DFT results

DFT-PBE run on TaZr₂C (space group P6₃/mmc) finished: DOS near E_F (about ±0.2 eV) = 0.911 states/eV per atom